Ca2Pd5Sb2 in P4/mmm by DFT (r2SCAN) -> cell volume per atom 20.5 Å³/atom
CaZrIr2Al in I-4m2 by DFT (r2SCAN) -> ε2 at 0.5 eV excluding the intraband (Drude) term 37, ε2 at 0.75 eV excluding the intraband (Drude) term 31, ε2 at 1 eV excluding the intraband (Drude) term 25, ε2 at 1.25 eV excluding the intraband (Drude) term 22, ε2 at 1.5 eV excluding the intraband (Drude) term 16, ε2 at 2 eV excluding the intraband (Drude) term 18
Ca2MgNi2 in Immm by DFT (r2SCAN) -> ε2 at 3 eV excluding the intraband (Drude) term 9.0, ε2 at 5 eV excluding the intraband (Drude) term 1.9
HfNTe in Pmmn by r2SCAN+rVV10 -> density of states at the Fermi level 0.28 per eV per atom